Calculated properties

r2SCAN gives the palladium bismuth arsenide PdBiAs2 (C2/m) a cell volume per atom of 22.2 Å3/atom.
r2SCAN+rVV10 predicts that C18H4F10N2O (P1) has a calculated minimum direct band gap of 1.87 eV.
r2SCAN+rVV10 gives Mg2In2Se5 (P-3m1) an energy separation between the two highest valence bands of 0.00 eV.
r2SCAN+rVV10 gives Li2RbAsI6 (R-3) a calculated band gap E_g of 2.86 eV.
r2SCAN predicts that the potassium copper uranium sulfide KCuUS3 (Cmcm) has a net magnetic moment μ of 0.33 μB per atom.
HSE06 predicts that the potassium scandium tin bromide KScSn2Br8 (P2/m) has a calculated band gap E_g of 2.96 eV.
r2SCAN gives Sr2PdGe (Amm2) a resistivity–mean free path product along the worst axis of 90.7 ×10⁻¹⁶ Ω m².
r2SCAN predicts that TiLa2P2N6 (R-3m) has an abs(C_Q) for N of 0.697 MHz and a frequency of the uppermost N NQR line of 0.573 MHz.
r2SCAN gives the V-Ni-Ir compound VNi4Ir (C2/m) a saturation magnetization of 0.13 T and a spin polarization ratio at the Fermi level of -2 %.
r2SCAN predicts that La4Ge2Te (I-42d) has a shortest La–Ge bond length of 3.03 Å and a shortest La–Te bond length of 3.24 Å.
r2SCAN+rVV10 gives Rb3TlCe2Se6 (C2/m) a formation energy from the elements of -1.59 eV atom⁻¹.
r2SCAN predicts that the potassium sodium gallium oxide K2NaGaO3 (Cmme) has a m_e*[100] of 0.36 mₑ, a conduction-band effective mass along b of 0.40 mₑ and an electron effective mass along c of 0.42 mₑ.